1. a free-standing (001) film of 6 cation layers cut from tetragonal (P42/nmc) Hf0.5Zr0.5O2, indexed on a 3.6 × 3.6 × 5.2 Å cell, Hf and Zr in alternate planes, with 3 H2O taken up on each face per 26 Å² cell: r2SCAN+rVV10 (remark: not checked against measurements; the film left that phase as it relaxed, and what it became depends on the search) effective coordination number in cation layer 1 (counted from the surface, mean of both faces) 6.8, effective coordination number in cation layer 2 (counted from the surface, mean of both faces) 6.7, effective coordination number in cation layer 3 (counted from the surface, mean of both faces) 6.7
2. isolated slab with 6 metal-atom layers built from bulk P21/c HfO₂ in the (001) orientation, HCl coverage of 1 per 26 Å² on each side: r2SCAN+rVV10 (remark: not checked against measurements) effective coordination number in cation layer 1 (counted from the surface, mean of both faces) 5.5, effective coordination number in cation layer 2 (counted from the surface, mean of both faces) 6.7, effective coordination number in cation layer 3 (counted from the surface, mean of both faces) 6.7